[LAK on r2SCAN geometries] a-In-Zn-O (cation ratio In:Zn = 2:1), In atom (bonded to 5 O and 1 H; to 6 O without the defect; 1.94 Å from the defect) at an O vacancy holding two H (charge +2; as one H on metal and a hydroxyl; the missing O was bonded to 4 In; nearest metals In at 1.9 Å, In at 2.0 Å, In at 2.4 Å, In at 2.6 Å and In at 3.3 Å) (remark: such values missed their lab check, which had only other elements; a learned potential made the glass; includes a lasting rearrangement of the glass): QCC C_Q for In-115 = -210 MHz
[HSE06 on r2SCAN geometries] a-In-Zn-O (cation ratio In:Zn = 5:1), In atom (bonded to 6 O; 3.62 Å from the defect) at interstitial H (charge +1; as a hydroxyl; nearest metals Zn at 2.4 Å, In at 2.7 Å, In at 2.8 Å, In at 3.0 Å and In at 3.5 Å) (remark: such values missed their lab check, which had only other elements; a learned potential made the glass; the sign means little, as η is near 1): QCC C_Q for In-115 = -102 MHz
[DFT-r2SCAN] a-In-Ga-O (cation ratio In:Ga = 2:1), In atom (bonded to 5 O at 2.09 to 2.22 Å), no defects, quench #4 (remark: such values missed their lab check, which had only other elements; a learned potential made the glass): QCC C_Q for In-115 = 133 MHz, asymmetry η_Q of the quadrupole coupling tensor = 0.07